Crystal; Symmetry; Case; Theory; Remark; Isotropic hyperfine parameter a(⁶⁹Ga) [MHz]; ⁶⁹Ga anisotropic hyperfine parameter b (A∥ = a + 2b) [MHz]
wurtzite GaN; P63mc; In on Ga's site next to a vacancy of Ga, charge -2, spin 1/2, about Cs symmetry, nucleus: Ga with 4 N at 1.94 to 1.95 Å, 4.4 Å from the atom with the most spin, mean of 2 alike; PBEsol on HSE06 geometries; "rough, as it's sensitive to the k-mesh; the isotropic part lacks core polarization"; -7.29; 0.92
4H-carborundum; P6₃mc; Fᵢ-Ga_Si complex, 4H polytype, charge -1, spin 1/2, on the hexagonal site of Si, about C1 symmetry, nucleus: Ga with 3 C at 1.93 to 2.00 Å and 1 F at 1.95 Å, part of the defect, 2.51 Å from the atom with the most spin; DD-PBE0 on HSE06 geometries; "this charge is never the stable one; the isotropic part lacks core polarization"; -64.5; 16.6
gallium(III) phosphide; -; V_P-Mg_Ga complex, charge -1, spin 1/2, about Cs symmetry, nucleus: Ga with 4 P at 2.35 to 2.36 Å, 3.95 Å from the atom with the most spin, mean of 2 alike; PBEsol on HSE06 geometries; the isotropic part lacks core polarization; 129; 5.63
beta-Ga2O3; C2/m; In on Ga's site next to a vacancy of Ga, charge -2, spin 1/2, on the Ga site with 4 O at a mean 1.84 Å and the Ga site with 6 O at a mean 2.00 Å, about Cs symmetry, nucleus: Ga with 6 O at 1.93 to 2.06 Å, part of the defect, 3.59 Å from the atom with the most spin; DD-PBE0 on HSE06 geometries; the isotropic part lacks core polarization; -1.21; 0.41
gallium(III) arsenide; -; O_As-B_Ga complex, charge 0, spin 1/2, about C3v symmetry, nucleus: Ga with 4 As at 2.45 to 2.47 Å, 3.61 Å from the atom with the most spin, mean of 3 alike; HSE; "this charge is never the stable one; the isotropic part lacks core polarization"; 300; 8.49
alpha-quartz silicon dioxide; P3₂21; Kᵢ-Ga_Si complex, charge +1, spin 1/2, about C1 symmetry, nucleus: Ga with 4 O at 1.75 to 1.93 Å, part of the defect, 1.93 Å from the atom with the most spin; HSE; "HSE06, which gave the structure, may spread the hole too far; the isotropic part lacks core polarization"; -77.9; -1.64